First-principles data

1. Pb4SSeTe2 [Cm], (010) surface, 11.0 Å film: r2SCAN (remark: doubtful: it includes the strain energy of another functional's geometry) surface energy 0.37 J/m²
2. MnAu2Ag(1 0 0) slab [I-4m2], 6.0 Å film: HSEsol (remark: doubtful: it includes the strain energy of another functional's geometry) surface energy 1.30 J/m²